Simulation summary

According to harmonic transition-state theory on RPBE//rev-vdW-DF2, the reaction TiCpCl* → Ti(Cp)* + Cl* on Si-terminated C49-TiSi2(021) (axes a < c < b) (remark: the surface itself rearranges; the saddle has no imaginary mode on a rigid slab; the barrier may be far too high, as the path may not begin at the reactant's lowest pose) has a log10(k$_{f}$/s⁻¹) at 200 °C of 7.8, a log10(k$_{f}$/s⁻¹) at 300 °C of 8.7 and a log10(k$_{f}$/s⁻¹) at 400 °C of 9.3.
At the transition-state theory on r²SCAN+rVV10 level, the reaction Ru(C5H5)* + H2 → RuH* + CpH on methylated amorphous SiO2 (a model of SiOCH), with 2.8 Si-CH3 and 1.4 OH per nm², carrying the product of O-H* + RuCp2 → O-Ru(C5H5)* + CpH (1.45 nm² cell, gas at 10 Pa) (remark: not checked against measurements; one patch of a glass that a learned potential made; the slab may have a lower form; with estimated vibrations) shows a −k$_{B}$ d ln k$_{des}$/d(1/T) of the gaseous product at 250 °C of 2.90 eV, a log₁₀ of the Arrhenius prefactor for desorption of the gaseous reaction product, in s⁻¹, at 250 °C of 18.5 and a log10[k$_{des}$(product) (s⁻¹)] at 250 °C of -9.5.
According to vdW-DF2, SiMe3(OMe) adsorbed on Ru(0001), with a quarter layer of O in hcp hollows (2×2) (coverage 0.99 per nm², intact) (remark: not checked against measurements) has an adsorbate binding energy E$_{b}$ (more negative = stronger binding) of -0.59 eV.
According to r²SCAN+rVV10, the etch step (*Si)Si(OH)3 + H2O2(g) → *Si(OH) + Si(OH)4(g) (H2O2 breaking the last Si-Si back bond; once the site has reacted with 2 H2O) on Si(111), with one H on each top Si atom (1.15 nm² cell) (remark: may include the relief of strain in an etched pit) has an outward surface dipole change per cell from before to after the step, with any gas-phase product removed of -0.15 e Å.
According to DD-RSH-CAM, $\mathrm{Zn_{C}}$ in 4H-SiC (P6$_{3}$mc) (on the 2b site with 4 Si neighbours at a mean 1.88 Å) has a r$_{min}$(Zn–Si), charge state q = -2 of 2.11 Å and a Zn off-site displacement, q = -2 of 0.01 Å.
At the r2SCAN level, a Zn atom (bonded to 4 O; 4.00 Å from the defect) at an O vacancy (charge +2; the missing O was bonded to 2 In and 1 Zn; nearest metals In at 2.2 Å, In at 2.4 Å, Zn at 2.6 Å, Zn at 3.7 Å and Zn at 3.7 Å) in low-density amorphous structure of InGaZnO$_{4}$ at 5.53 grams per cubic centimetre (remark: such values missed their lab check; a learned potential made the glass) shows a ⁶⁷Zn quadrupolar coupling constant C_Q of 27.8 MHz and a quadrupolar asymmetry parameter η$_{Q}$ of 0.81.
According to r²SCAN+rVV10, a top Hf atom (originally bonded to already come out onto the surface, 6.3 Å from its site, and has 6 F) carrying 2 CO on fluorinated monoclinic HfO$_{2}$(-111) surface at a F coverage of 18.3 nm⁻² (in a rebuilt form of the surface, 1.31 nm² cell) (remark: the surface has many rebuilt forms, and lower ones may exist; the surface is metastable, as it has a lower form) has a Bader partial charge on the hafnium atom of 2.84 e, a sum of the Bader charges of the ligands of 0.13 e, a Δz of the Hf atom (positive outward) of -0.41 Å, a bond length from the Hf atom to its nearest bonded surface atom of 2.09 Å and a number of surface atoms still bonded to the Hf atom of 4.
According to r²SCAN+rVV10, a Cl atom (in C3H7Cl2Si; bonded to Si, and to Hf of the surface) of reacted Si(nPr)Cl3 (split into C3H7Cl2Si (on Hf and O) and Cl (on Hf)) on hydroxylated monoclinic HfO2(-111), with 2.3 terminal OH and 2.3 bridging OH per nm² (coverage 0.76 per nm²) (remark: other products may be lower) has a chlorine–silicon bond length of 2.12 Å, a length of the Cl-Hf bond to the substrate of 2.84 Å and a height above the topmost non-hydrogen atom of the adsorbate-free surface of 1.0 Å.
According to DD-r²SCAN, a nearest-neighbor $\mathrm{H_{i}}$–$\mathrm{Cl_{S}}$ pair in sphalerite (ZnS) (in its lowest form at each charge) (remark: not checked against measurements) has a relaxation volume ΔV$_{rel}$ of the 0 charge state of 8.6 Å³, a lowest (most negative or least positive) strain derivative of the formation energy among defect orientations, (001) biaxial tension, q = 0 of -58 meV/%, a biaxial strain coefficient of the defect formation energy ((001) plane, tensile positive), highest value over all orientations, charge state 0 of 14 meV/%, a minimum ∂E$_{form}$/∂ε over orientations, uniaxial tension along [110] with lateral relaxation, charge state 0 of -30 meV/% and a strain derivative of the defect formation energy for uniaxial stress along [110] (tensile strain positive), charge state 0, maximum over defect orientations of 39 meV/%.
According to PBEsol ΔSCF on r²SCAN geometries, $\mathrm{W_{i}}$ in α-Al$_{2}$O$_{3}$ (R-3c) (charge 0, atom: Al with 6 O at 1.82 to 2.21 Å and 1 W at 2.24 Å, 2.2 Å from the defect) (remark: such values missed their lab check, which had only other elements) has an Al 2p core-level binding energy shift from the defect-free crystal of -1.09 eV.
According to rev-vdW-DF2//r²SCAN+rVV10, the reaction HF(g) → F(surface) + 1/2 H2(g) on RuAl (110) surface, bare before adsorption, with 12.0 × 10¹⁴ F atoms/cm² adsorbed (1.00 nm² cell) (remark: r2SCAN+rVV10 missed its lab check; a rebuilt layer, which a real surface needn't reach; r2SCAN+rVV10's magnetism here may be an artefact) has a mean reaction energy between zero coverage and this coverage of -1.37 eV.
According to rev-vdW-DF2, SiH$_{2}$ adsorbate on PtSi(011) with Si termination, indexed with axes b < a < c has a sum of net atomic Bader charges over the adsorbate of 0.43 e, a ΔΦ$_{ads}$ at an area of 1.58 nm² per adsorbate of -0.15 eV and a harmonic ν$_{max}$ of the adsorbate of 2161 cm⁻¹.
At the optB88-vdW//rev-vdW-DF2 level, SiH$_{4}$* → SiH$_{3}$* + H* on Mo(110) already carrying 1.7 × 10¹⁴ (CH$_{3}$)$_{3}$CN/cm² (1.75 nm² cell) (remark: the same calculation in rev-vdW-DF2 missed its lab check on clean surfaces' barriers; no saddle was found on the path) shows a barrier along the proposed path, relative to the gas-phase reactant of -2.40 eV.
According to r²SCAN+rVV10, a surface Rh atom (bonded to 9 Rh, and to S of the adsorbate; 0.1 Å above the adsorbate-free surface's top heavy atom; one of 2 alike) beside reacted EtSH (split into C2H5S (on Rh) and H (on Rh)) on clean Rh(111) surface (coverage 1.01 per nm²) (remark: other products may be lower) has a d$_{min}$(Rh–Rh) of 2.63 Å, a length of the longest rhodium–rhodium bond of 2.81 Å and a distance from surface Rh to the bonded S atom of the adsorbate of 2.23 Å.
According to optB88-vdW//rev-vdW-DF2, CH$_{2}$NH(ads) → CHNH(ads) + H(ads) on IrAl(110) with mixed Al/Ir termination (remark: not checked against measurements) has a Δ$_{r}$E for separately adsorbed species of -0.22 eV.
According to LAK on r²SCAN geometries, InAs (F-43m) with Sn on 1.56% of the In sites (2.8×10²⁰ cm⁻³) (periodic array of neutral dopants, at the undoped r2SCAN+rVV10 lattice, no spin-orbit coupling) (remark: the same calculation in HSE06 missed its lab check; the Fermi level is uncertain; the sampled k-points may miss some valleys) has a Fermi level with the valence band maximum set to zero of 1.618 eV and an upward shift of the absorption onset energy of 1.110 eV.
According to LAK on r²SCAN geometries, a Zn atom (neighbours O at 1.96, 1.98, 1.98, 2.02 and 2.36 Å; nearest metal Ga at 3.07 Å; 2.06 Å from the defect) at an O vacancy holding one H (charge 0; as H on metal; the missing O was bonded to 2 Ga and 1 Zn; nearest metals Ga at 1.6 Å, Ga at 1.8 Å, Zn at 2.1 Å, Ga at 3.2 Å and Ga at 3.3 Å) in amorphous Ga-Zn oxide (Ga:Zn = 2:1) (remark: not checked against measurements; a learned potential made the glass; the isotropic part lacks core polarization; this form is never the stable one in HSE06) has an isotropic HFCC of ⁶⁷Zn of -5.3 MHz, a ⁶⁷Zn HFC tensor principal value of least magnitude of -4.9 MHz, a zinc-67 principal hyperfine parameter A of intermediate magnitude of -5.4 MHz and a largest-magnitude ⁶⁷Zn A-tensor principal component of -5.6 MHz.
At the PBEsol ΔSCF on r²SCAN+rVV10 geometries level, a C atom (in C3H7Cl2Si; bonded to 2 H, C and Si) of reacted Si(nPr)Cl3 (split into C3H7Cl2Si (on O and Zr) and Cl (on Zr)) on hydroxylated (-111) face of monoclinic-phase ZrO$_{2}$ bearing 4.5 bridging OH groups per square nanometer (coverage 0.75 per nm²) (remark: not checked against measurements; other products may be lower) shows a core-level C 1s binding-energy shift (relative to C bonded to 2 H, C and Si in gaseous Si(nPr)Cl3) of -2.05 eV.
At the r²SCAN+rVV10 level, a 5-layer stack of WSe2 in AbA BcB CbC AcA CbC stacking (sites lettered from the bottom, anions in capitals) (remark: not checked against measurements) shows a conduction band minimum at 0.53 of the way along Γ–K relative to the top vacuum level of -3.839 eV, a layer-projected weight of the conduction band minimum (CBM) on layer 1 from the bottom of 9 %, a layer-projected weight of the conduction band minimum (CBM) on layer 2 from the bottom of 23 %, a layer-projected weight of the conduction band minimum (CBM) on layer 3 from the bottom of 31 %, a layer-projected weight of the conduction band minimum (CBM) on layer 4 from the bottom of 28 % and a layer-projected weight of the conduction band minimum (CBM) on layer 5 from the bottom of 8 %.
At the r²SCAN+rVV10 level, the tetragonal P42/nmc phase of HfO$_{2}$ with 6.25% Ce on cation sites, the dopants filling neighbouring cation planes one after another, planes normal to the polar phase's c axis (stress-free, Hf30Ce2O64 cell) shows a mean Bader net atomic charge on cerium of 2.42 e, a mean Bader net atomic charge on hafnium of 2.74 e and a mean Bader net atomic charge on oxygen of -1.36 e.